Simulation summary

[DFT-r2SCAN] tetragonal SrMnNiGe2 (I-4m2), (100)-oriented surface, 6.2 Å film (remark: doubtful): surface energy γ = 1.21 J/m²
[DFT (LDA)] monoclinic Cu2Al2SSe3 (C2), Co_Cu, 8.33% Co: M_tot per cell = 2 μB, maximum local spin moment = 1.740 μB
[DFT (LDA)] trigonal HfPt3Se5Te3 (P3m1), As_Te (site 2 of 3), 1 in 9: DOS within ~0.4 eV of EF = 0.298 states/eV per atom
[MS0] tetragonal WOCl4 (I4), Ta_W, 1 in 5: M_tot per cell = 0.999 μB, maximum local spin moment = 0.149 μB
[vdW-DF3-opt1] Ba2PdGe (R3m), (11-20) surface, 4.5 Å film: DOS within ~0.2 eV of EF = 1.247 states/eV per atom
[r²SCAN+D3(BJ)] Hf3SnO8 (P2), P substituting for O (site 1 of 4), 1 in 16: M_tot per cell = 1 μB, maximum local spin moment = 0.195 μB
[DFT-r2SCAN] trigonal Ti2AgCu3 (P3m1), Pd_Ag, 1 in 9 (remark: doubtful: the cell may not be fully relaxed): DOS within ~0.4 eV of EF = 0.745 states/eV per atom
[HSE12] 1T-Ta2CS2, atomically thin sheet, 3 layers: DOS within ~0.2 eV of EF = 0.191 states/eV per atom
[rVV10] monoclinic I (P2/c): lattice constant a = 4.442 Å, cell length b = 4.714 Å, length of lattice vector c = 8.908 Å
[DFT-HSE06] trigonal InGaAl2N4 (P3m1): calculated maximum bandgap in the neighbourhood of the Fermi energy = 2.233 eV, calculated highest occupied to lowest unoccupied eigenvalue gap = 2.233 eV
[DFT-HSE06] Au4LiPd2 (Immm): calculated band gap = 0.00 eV
[DFT-PBEsol] RbScTl2Cl6 (R3): lattice constant a = 7.606 Å, length of lattice vector c = 19.07 Å
[N12] tetragonal Ta2Mo (P4/mmm): cell volume per atom = 16.8 A^3/atom
[PBEsol+D3(BJ)] MgLa3Al2 (P-3m1): DOS within ~0.4 eV of EF = 0.790 states/eV per atom
[DFT-r2SCAN] trigonal Cs2ThCl6 (P-3m1), neutral Cl_i, 27-atom cell, from the pure elements: formation energy E_f = 1.29 eV
[HSE12] orthorhombic BaNiGa2 (Cmcm), Cu_Ni, 1 in 8: DOS within ~0.4 eV of EF = 0.389 states/eV per atom
[DFT-HSE06] monoclinic MgZn3STe3 (Pm), I_Te (next to 2 Mg and 2 Zn), 1 in 12 (remark: doubtful: the k-mesh, or the interpolation on it, may be too coarse): calculated maximum bandgap in the neighbourhood of the Fermi energy = 1.296 eV
[DFT-r2SCAN] monoclinic Sc3Cu6Ga5 (C2/m), neutral V_Ga (5-fold site), 28-atom cell: average outward displacement of the defect's nearest neighbors = -0.067 Å, maximum host-atom displacement Δr_max = 0.273 Å
[HISS] Ti5Si3 (P63/mcm): DOS within ~0.4 eV of EF = 0.377 states/eV per atom
[PBEsol+D3] rhombohedral BaPb2C2O6F2 (R-3m), In_Pb, 1 in 8: M_tot per cell = 1 μB, maximum local spin moment = 0.524 μB
[DFT-r2SCAN] trigonal CsNaPbF6 (P312), In_Pb, 16.7% In: calculated maximum bandgap in the neighbourhood of the Fermi energy = 4.231 eV, calculated highest occupied to lowest unoccupied eigenvalue gap = 0.000 eV
[DFT-HSE06] hexagonal ZrNb3N4 (P-6m2), neutral V_N (next to 6 Nb), 32-atom cell, from the pure elements (remark: doubtful: it includes the strain energy of another functional's geometry): formation energy E_f = 3.30 eV
[DFT (LDA)] monoclinic HfTi2TaS2Te5Se (Pm) (remark: doubtful: it includes the strain energy of another functional's geometry): mixing energy relative to Hf3TaS2Te5Se and Ti3TaS2Te5Se in the Pm structure = -12.20 meV/atom
[DFT-r2SCAN] hexagonal Ti4InC2P (P-6m2), (11-20)-oriented surface, 6.2 Å film: ⟨dNN⟩ = 2.193 Å, separation of the film's two opposite outermost atomic planes = 5.319 Å, separation of the closest pair of atoms = 1.975 Å